First-principles data

Calculations on a Zn atom (bonded to 5 O; 3.23 Å from the defect) at interstitial H (charge -1; as a hydroxyl; nearest metals Ga at 2.4 Å, Ga at 2.7 Å, In at 2.7 Å, Ga at 2.8 Å and Ga at 3.1 Å) in amorphous phase of In-Ga-Zn-O with 2:1:1 cation stoichiometry with r²SCAN (remark: not checked against measurements; a learned potential made the glass; the structure isn't a minimum in HSE06; it may ionize in a larger cell; metals trap two of the electrons, and in HSE06 such forms are almost never as stable as charge +1; without the cell's charged background, about 0.2 eV higher per unit of positive charge; with the core hole its sign may differ) yield an initial-state Zn 1s binding-energy shift (relative to its element's mean in the defect-free film) of -0.34 eV and an initial-state Zn 1s binding-energy shift (relative to the same atom without the defect) of -0.46 eV.
Calculations on a Zn atom (bonded to 4 O; 3.29 Å from the defect) at interstitial H (charge -1; as a hydroxyl; nearest metals In at 2.3 Å, In at 2.7 Å, Zn at 2.8 Å, In at 2.8 Å and Zn at 3.0 Å) in In-Zn-O in the amorphous phase (In:Zn at. ratio 1:1) with r²SCAN (remark: not checked against measurements; a learned potential made the glass; it may ionize in a larger cell; metals trap two of the electrons, and in HSE06 such forms are almost never as stable as charge +1; includes a lasting rearrangement of the glass; without the cell's charged background, about 0.2 eV higher per unit of positive charge; with the core hole its sign may differ) yield an initial-state Zn 1s binding-energy shift (relative to its element's mean in the defect-free film) of -0.28 eV and an initial-state Zn 1s binding-energy shift (relative to the same atom without the defect) of 0.13 eV.
Calculations on a Zn atom (bonded to 4 O; 3.23 Å from the defect) at an O vacancy holding one H (charge +1; as H on metal; the missing O was bonded to 1 In and 2 Ga; nearest metals In at 2.0 Å, Ga at 2.7 Å, Ga at 2.9 Å, Zn at 3.2 Å and Zn at 3.3 Å) in amorphous InGaZnO4 of low density (4.75 g/cm³) with r²SCAN (remark: not checked against measurements; a learned potential made the glass; includes a lasting rearrangement of the glass; without the cell's charged background, about 0.2 eV higher per unit of positive charge; with the core hole its sign may differ) yield an initial-state Zn 1s binding-energy shift (relative to its element's mean in the defect-free film) of 0.21 eV and an initial-state Zn 1s binding-energy shift (relative to the same atom without the defect) of 0.12 eV.
Calculations on a Zn atom (bonded to 4 O; 3.43 Å from the defect) at an O vacancy (charge +2; the missing O was bonded to 2 In and 2 Zn; nearest metals Zn at 2.4 Å, In at 2.4 Å, In at 2.4 Å, Zn at 2.9 Å and Zn at 3.4 Å) in amorphous In-Ga-Zn oxide (In:Ga:Zn = 1:1:4) with r²SCAN (remark: not checked against measurements; a learned potential made the glass; without the cell's charged background, about 0.2 eV higher per unit of positive charge; with the core hole its sign may differ) yield an initial-state Zn 1s binding-energy shift (relative to its element's mean in the defect-free film) of -0.45 eV and an initial-state Zn 1s binding-energy shift (relative to the same atom without the defect) of 0.02 eV.
Calculations on a Zn atom (bonded to 4 O; 3.87 Å from the defect) at an O vacancy (charge +2; the missing O was bonded to 3 In and 2 Zn; nearest metals Zn at 2.2 Å, In at 2.4 Å, In at 2.4 Å, Zn at 2.4 Å and In at 2.6 Å) in In-Zn-O in the amorphous phase (In:Zn at. ratio 1:2) with r²SCAN (remark: not checked against measurements; a learned potential made the glass; without the cell's charged background, about 0.2 eV higher per unit of positive charge; with the core hole its sign may differ) yield an initial-state Zn 1s binding-energy shift (relative to its element's mean in the defect-free film) of 0.36 eV and an initial-state Zn 1s binding-energy shift (relative to the same atom without the defect) of 0.15 eV.
With r²SCAN, we obtain for a Zn atom (neighbours O at 1.91, 1.91 and 1.95 Å; nearest metal Zn at 2.82 Å; 2.28 Å from the defect) at an O vacancy (charge +2; the missing O was bonded to 1 Ga and 2 Zn; nearest metals Zn at 2.3 Å, Zn at 2.6 Å, Zn at 2.7 Å, Zn at 2.7 Å and Ga at 3.1 Å) in Ga-Zn-O in the amorphous phase (Ga:Zn at. ratio 1:5) (remark: not checked against measurements; a learned potential made the glass; includes a lasting rearrangement of the glass; without the cell's charged background, about 0.2 eV higher per unit of positive charge; with the core hole its sign may differ) an initial-state Zn 1s binding-energy shift (relative to its element's mean in the defect-free film) of 0.63 eV and an initial-state Zn 1s binding-energy shift (relative to the same atom without the defect) of 1.18 eV.
With r²SCAN, we obtain for a Zn atom (bonded to 4 O; 3.44 Å from the defect) at an O vacancy (charge +2; the missing O was bonded to 2 In and 1 Ga; nearest metals In at 2.3 Å, In at 2.4 Å, Ga at 2.6 Å, Zn at 3.4 Å and Ga at 3.5 Å) in amorphous phase of In-Ga-Zn-O with 3:1:2 cation stoichiometry (remark: not checked against measurements; a learned potential made the glass; without the cell's charged background, about 0.2 eV higher per unit of positive charge; with the core hole its sign may differ) an initial-state Zn 1s binding-energy shift (relative to its element's mean in the defect-free film) of 0.28 eV and an initial-state Zn 1s binding-energy shift (relative to the same atom without the defect) of 0.02 eV.
Calculations on a Zn atom (bonded to 4 O; 3.70 Å from the defect) at an O vacancy holding one H (charge +1; as H on metal; the missing O was bonded to 3 In and 1 Ga; nearest metals Ga at 1.8 Å, In at 2.4 Å, In at 2.5 Å, In at 2.5 Å and Ga at 3.6 Å) in amorphous phase of In-Ga-Zn-O with 2:1:2 cation stoichiometry with r²SCAN (remark: not checked against measurements; a learned potential made the glass; without the cell's charged background, about 0.2 eV higher per unit of positive charge; with the core hole its sign may differ) yield an initial-state Zn 1s binding-energy shift (relative to its element's mean in the defect-free film) of 0.33 eV and an initial-state Zn 1s binding-energy shift (relative to the same atom without the defect) of -0.01 eV.
With r²SCAN, we obtain for a Zn atom (bonded to 4 O; to 5 O without the defect; 2.22 Å from the defect) at an O vacancy (charge 0; the missing O was bonded to 2 In and 2 Zn; nearest metals Zn at 1.6 Å, In at 2.0 Å, Zn at 2.2 Å, In at 2.6 Å and Zn at 2.7 Å) in In-Zn-O in the amorphous phase (In:Zn at. ratio 1:3) (remark: not checked against measurements; a learned potential made the glass; it may ionize in a larger cell; with the core hole its sign may differ) an initial-state Zn 1s binding-energy shift (relative to its element's mean in the defect-free film) of 0.49 eV and an initial-state Zn 1s binding-energy shift (relative to the same atom without the defect) of 0.29 eV.
With r²SCAN, we obtain for a Zn atom (neighbours O at 1.85, 1.94 and 2.09 Å; H at 1.83 Å; nearest metal Zn at 2.69 Å; 1.83 Å from the defect) at an O vacancy holding two H (charge +2; as one H on metal and a hydroxyl; the missing O was bonded to 1 Ga and 3 Zn; nearest metals Ga at 1.9 Å, Zn at 1.9 Å, Zn at 2.1 Å, Zn at 2.8 Å and Zn at 3.3 Å) in Ga-Zn-O in the amorphous phase (Ga:Zn at. ratio 1:2) (remark: not checked against measurements; a learned potential made the glass; without the cell's charged background, about 0.2 eV higher per unit of positive charge; with the core hole its sign may differ) an initial-state Zn 1s binding-energy shift (relative to its element's mean in the defect-free film) of 0.85 eV and an initial-state Zn 1s binding-energy shift (relative to the same atom without the defect) of 0.62 eV.
Calculations on a Zn atom (bonded to 4 O; 3.29 Å from the defect) at interstitial H (charge +1; as a hydroxyl; nearest metals Zn at 2.5 Å, Zn at 2.6 Å, In at 2.7 Å, In at 3.0 Å and Zn at 3.3 Å) in amorphous phase of In-Ga-Zn-O with 5:1:6 cation stoichiometry with r²SCAN (remark: not checked against measurements; a learned potential made the glass; without the cell's charged background, about 0.2 eV higher per unit of positive charge; with the core hole its sign may differ) yield an initial-state Zn 1s binding-energy shift (relative to its element's mean in the defect-free film) of 0.07 eV and an initial-state Zn 1s binding-energy shift (relative to the same atom without the defect) of 0.03 eV.
With r²SCAN, we obtain for a Zn atom (bonded to 5 O; 3.14 Å from the defect) at an O vacancy holding two H (charge +2; as one H on metal and a hydroxyl; the missing O was bonded to 2 In and 2 Zn; nearest metals In at 2.0 Å, Zn at 2.2 Å, In at 2.4 Å, Zn at 2.7 Å and Zn at 3.1 Å) in amorphous phase of In-Ga-Zn-O with 3:1:1 cation stoichiometry (remark: not checked against measurements; a learned potential made the glass; without the cell's charged background, about 0.2 eV higher per unit of positive charge; with the core hole its sign may differ) an initial-state Zn 1s binding-energy shift (relative to its element's mean in the defect-free film) of 0.29 eV and an initial-state Zn 1s binding-energy shift (relative to the same atom without the defect) of 0.15 eV.
With r²SCAN, we obtain for a Zn atom (bonded to 4 O; 3.67 Å from the defect) at an O vacancy (charge +2; the missing O was bonded to 3 In and 1 Ga; nearest metals Ga at 1.6 Å, In at 2.1 Å, In at 2.5 Å, In at 2.8 Å and In at 3.3 Å) in amorphous phase of In-Ga-Zn-O with 4:1:1 cation stoichiometry (remark: not checked against measurements; a learned potential made the glass; without the cell's charged background, about 0.2 eV higher per unit of positive charge; with the core hole its sign may differ) an initial-state Zn 1s binding-energy shift (relative to its element's mean in the defect-free film) of 0.17 eV and an initial-state Zn 1s binding-energy shift (relative to the same atom without the defect) of 0.45 eV.
With r²SCAN, we obtain for a Zn atom (bonded to 5 O; 3.60 Å from the defect) at interstitial H (charge +1; as a hydroxyl; nearest metals Zn at 2.3 Å, Zn at 2.5 Å, Ga at 2.5 Å, In at 2.9 Å and Ga at 3.0 Å) in amorphous phase of In-Ga-Zn-O with 1:1:2 cation stoichiometry (remark: not checked against measurements; a learned potential made the glass; without the cell's charged background, about 0.2 eV higher per unit of positive charge; with the core hole its sign may differ) an initial-state Zn 1s binding-energy shift (relative to its element's mean in the defect-free film) of 0.11 eV and an initial-state Zn 1s binding-energy shift (relative to the same atom without the defect) of 0.22 eV.
With r²SCAN, we obtain for a Zn atom (bonded to 4 O; 2.90 Å from the defect) at interstitial H (charge -1; as H on metal; nearest metals Zn at 1.6 Å, Zn at 1.9 Å, Zn at 2.4 Å, Zn at 2.4 Å and Zn at 2.9 Å) in amorphous In-Zn oxide (In:Zn = 1:5) (remark: not checked against measurements; a learned potential made the glass; usually not the lowest form at this charge; without the cell's charged background, about 0.2 eV higher per unit of positive charge; with the core hole its sign may differ) an initial-state Zn 1s binding-energy shift (relative to its element's mean in the defect-free film) of 0.35 eV and an initial-state Zn 1s binding-energy shift (relative to the same atom without the defect) of -0.06 eV.
Calculations on a Zn atom (bonded to 4 O; 3.93 Å from the defect) at an O vacancy holding one H (charge +1; as H on metal; the missing O was bonded to 3 Ga; nearest metals Ga at 1.8 Å, Ga at 2.0 Å, Ga at 2.3 Å, Zn at 3.2 Å and Ga at 3.3 Å) in amorphous Ga-Zn oxide (Ga:Zn = 2:1) with r²SCAN (remark: not checked against measurements; a learned potential made the glass; without the cell's charged background, about 0.2 eV higher per unit of positive charge; with the core hole its sign may differ) yield an initial-state Zn 1s binding-energy shift (relative to its element's mean in the defect-free film) of 0.22 eV and an initial-state Zn 1s binding-energy shift (relative to the same atom without the defect) of 0.31 eV.